{"compound": "amorphous Si0.429C0.271N0.3:H (30 at.% H, 1.930 g/cm3)", "method": "r2SCAN with HSE06's shift", "remark": "a learned potential made the glass; this method failed a lab check: refractive index", "index of refraction (n) for 633 nm light": 1.908}
{"compound": "amorphous Hf-La-Mg-O (cation ratio Hf:La:Mg = 78:17:5)", "method": "r2SCAN with HSE06's shift", "remark": "a learned potential made the glass", "calculated Eg (Tauc) [eV]": 5.37, "index of refraction (n) for 633 nm light": 2.075}
{"compound": "amorphous Zr61Sc29Y10 oxide", "method": "r2SCAN with HSE06's shift", "remark": "a learned potential made the glass", "calculated Eg (Tauc) [eV]": 5.18, "index of refraction (n) for 633 nm light": 2.144}
{"compound": "amorphous hafnium silicon niobium oxide (Hf0.72Si0.23Nb0.05O2.025)", "method": "r2SCAN with HSE06's shift", "remark": "a learned potential made the glass", "calculated Eg (Tauc) [eV]": 4.63, "index of refraction (n) for 633 nm light": 1.960}
{"compound": "amorphous Se-Ge-Te (15 at.% Ge and 10 at.% Te, balance Se)", "method": "DFT (r2SCAN)", "remark": "a learned potential made the glass", "DC dielectric constant": 9.96}
{"compound": "amorphous aluminum titanium silicon oxide (Al0.67Ti0.26Si0.07O1.665)", "method": "DFT (r2SCAN)", "remark": "a learned potential made the glass", "DC dielectric constant": 11.7}
{"compound": "amorphous IGZO (In:Ga:Zn = 76:14:10)", "method": "r2SCAN+rVV10", "remark": "a learned potential made the glass", "dens. [g/cm3]": 6.603, "elastic modulus [GPa]": 108, "average cation coordination": 5.37, "mean bond distance [Å]": 2.115, "energy of formation ΔEf [eV atom⁻¹]": -1.79}
{"compound": "amorphous Hf-Ti-Ta-O (cation ratio Hf:Ti:Ta = 86:9:5)", "method": "r2SCAN+rVV10", "remark": "a learned potential made the glass", "dens. [g/cm3]": 8.927, "elastic modulus [GPa]": 147, "average cation coordination": 6.33, "mean bond distance [Å]": 2.091, "energy of formation ΔEf [eV atom⁻¹]": -3.65}
{"compound": "amorphous Te-As-Si-Sb (29 at.% As, 16 at.% Si and 12 at.% Sb, balance Te)", "method": "r2SCAN with HSE06's shift", "remark": "a learned potential made the glass", "index of refraction (n) for 1550 nm light": 3.789}
{"compound": "amorphous Si21.3Al14B5.7O32.4N26.5", "method": "DFT (r2SCAN)", "remark": "a learned potential made the glass", "DC dielectric constant": 6.92}
{"compound": "amorphous Ga9Te69Se22", "method": "r2SCAN+rVV10", "remark": "a learned potential made the glass", "dens. [g/cm3]": 5.420, "elastic modulus [GPa]": 20.6, "mean coordination number ⟨r⟩": 2.40, "mean bond distance [Å]": 2.690, "energy of formation ΔEf [eV atom⁻¹]": -0.0329}
{"compound": "amorphous Hf75Si25 oxynitride with 50% N", "method": "r2SCAN+rVV10", "remark": "a learned potential made the glass", "dens. [g/cm3]": 8.414, "elastic modulus [GPa]": 153, "average cation coordination": 5.45, "mean bond distance [Å]": 2.056, "energy of formation ΔEf [eV atom⁻¹]": -2.50}
{"compound": "amorphous Se-Ge-As (30 at.% Ge and 25 at.% As, balance Se)", "method": "DFT (r2SCAN)", "remark": "a learned potential made the glass", "DC dielectric constant": 11.7}
{"compound": "amorphous Zr14.5La13Hf10.7O45.1N16.7", "method": "DFT (r2SCAN)", "remark": "a learned potential made the glass", "DC dielectric constant": 25.2}
{"compound": "amorphous Si64B28Ba8 oxide", "method": "DFT (r2SCAN)", "remark": "a learned potential made the glass", "DC dielectric constant": 4.71}
{"compound": "amorphous hafnium yttrium lanthanum oxide (Hf0.73Y0.16La0.11O1.865)", "method": "r2SCAN with HSE06's shift", "remark": "a learned potential made the glass", "calculated Eg (Tauc) [eV]": 5.51, "index of refraction (n) for 633 nm light": 2.057}
{"compound": "amorphous niobium titanium tellurium oxide (Nb0.17Ti0.12Te0.71O2.085)", "method": "r2SCAN with HSE06's shift", "remark": "a learned potential made the glass", "calculated Eg (Tauc) [eV]": 3.59, "index of refraction (n) for 633 nm light": 2.209}
{"compound": "amorphous SiB1.594C0.531 (1.956 g/cm3)", "method": "r2SCAN+rVV10", "remark": "a learned potential made the glass", "elastic modulus [GPa]": 131, "mean coordination number ⟨r⟩": 4.37, "mean bond distance [Å]": 1.915, "energy of formation ΔEf [eV atom⁻¹]": 0.440, "calculated pressure [GPa]": -5.8}
{"compound": "amorphous Si76Al24 oxynitride with 18% N", "method": "DFT (r2SCAN)", "remark": "a learned potential made the glass", "DC dielectric constant": 5.67}
{"compound": "amorphous hafnium aluminum titanium oxide (Hf0.64Al0.31Ti0.05O1.845)", "method": "r2SCAN+rVV10", "remark": "a learned potential made the glass", "dens. [g/cm3]": 7.622, "elastic modulus [GPa]": 140, "average cation coordination": 5.81, "mean bond distance [Å]": 2.027, "energy of formation ΔEf [eV atom⁻¹]": -3.55}
{"compound": "amorphous Ge-Se-Sb (39 at.% Se and 17 at.% Sb, balance Ge)", "method": "DFT (r2SCAN)", "remark": "a learned potential made the glass", "DC dielectric constant": 21.9}
{"compound": "amorphous aluminum strontium silicon lanthanum oxide (Al0.55Sr0.21Si0.15La0.09O1.47)", "method": "hybrid DFT (HSE06)", "remark": "a learned potential made the glass", "calculated Eg including tail states [eV]": 5.21}
{"compound": "amorphous Si21.9B13.8Al2.7O47.4N14.2", "method": "r2SCAN+rVV10", "remark": "a learned potential made the glass", "dens. [g/cm3]": 2.359, "elastic modulus [GPa]": 89.1, "average cation coordination": 3.65, "mean bond distance [Å]": 1.589, "energy of formation ΔEf [eV atom⁻¹]": -2.34}
{"compound": "amorphous Hf-La-O (cation ratio Hf:La = 95:5)", "method": "DFT (r2SCAN)", "remark": "a learned potential made the glass", "DC dielectric constant": 18.6}
{"compound": "amorphous Zr78P22", "method": "DFT (r2SCAN)", "remark": "a learned potential made the glass", "dens. [g/cm3]": 6.250, "mean coordination number ⟨r⟩": 12.0, "mean bond distance [Å]": 3.097, "energy of formation ΔEf [eV atom⁻¹]": -0.627}
{"compound": "amorphous Zr-Y-O (cation ratio Zr:Y = 89:11)", "method": "r2SCAN+rVV10", "remark": "a learned potential made the glass", "dens. [g/cm3]": 5.636, "elastic modulus [GPa]": 144, "average cation coordination": 6.70, "mean bond distance [Å]": 2.158, "energy of formation ΔEf [eV atom⁻¹]": -3.70}
{"compound": "amorphous (Zr0.9Ge0.05Hf0.05)O2", "method": "DFT (r2SCAN)", "remark": "a learned potential made the glass", "DC dielectric constant": 23.0}
{"compound": "amorphous Sn34Al32In20Ga14 oxide", "method": "DFT (r2SCAN)", "remark": "a learned potential made the glass", "DC dielectric constant": 12.4}
{"compound": "amorphous Se-As-Si (29 at.% As and 12 at.% Si, balance Se)", "method": "r2SCAN with HSE06's shift", "remark": "a learned potential made the glass", "index of refraction (n) for 1550 nm light": 2.537}
{"compound": "amorphous (Sn0.8Hf0.2)O2", "method": "DFT (r2SCAN)", "remark": "a learned potential made the glass", "DC dielectric constant": 15.0}
{"compound": "amorphous Y52Ta48 oxide", "method": "DFT (r2SCAN)", "remark": "a learned potential made the glass", "DC dielectric constant": 19.8}
{"compound": "amorphous niobium titanium tungsten silicon oxide (Nb0.62Ti0.2W0.11Si0.07O2.42)", "method": "r2SCAN with HSE06's shift", "remark": "a learned potential made the glass", "calculated Eg (Tauc) [eV]": 4.13}